Computed values

ScHfCu2Ge2 (P3m1) / DFT-r2SCAN / resistivity times mean free path along worst axis 27.7 ×10⁻¹⁶ Ω m²
Ba5In3Ga2Sn (P-6m2) / DFT-r2SCAN / resistivity times mean free path along worst axis 102 ×10⁻¹⁶ Ω m²
La2Ni4InP3 (P-4m2) / DFT-r2SCAN / resistivity times mean free path along worst axis 25.7 ×10⁻¹⁶ Ω m²
TiPd8 (I4/mmm) / DFT-r2SCAN / resistivity times mean free path along worst axis 9.91 ×10⁻¹⁶ Ω m²
Sc2NiRu5B2 (P4/mbm) / DFT-r2SCAN / resistivity times mean free path along worst axis 19.4 ×10⁻¹⁶ Ω m²
PdZn2Al6 (Immm) / DFT-r2SCAN / resistivity times mean free path along worst axis 17.4 ×10⁻¹⁶ Ω m²
MoPt2 (Immm) / DFT-r2SCAN / resistivity times mean free path along worst axis 15.2 ×10⁻¹⁶ Ω m²
BaRuIrP2 (I-4m2) / DFT-r2SCAN / resistivity times mean free path along worst axis 58.4 ×10⁻¹⁶ Ω m²
TiNb2V (P4/mmm) / DFT-r2SCAN / resistivity times mean free path along worst axis 7.34 ×10⁻¹⁶ Ω m²
SrAg6Al6 (Immm) / DFT-r2SCAN / resistivity times mean free path along worst axis 20.6 ×10⁻¹⁶ Ω m²
Fe4Ni5Rh2 (P-1) / DFT-r2SCAN / resistivity times mean free path along worst axis 13.6 ×10⁻¹⁶ Ω m² / spin polarisation of current 72 %
CsCd2 (Imma) / DFT-r2SCAN / resistivity times mean free path along worst axis 34.9 ×10⁻¹⁶ Ω m²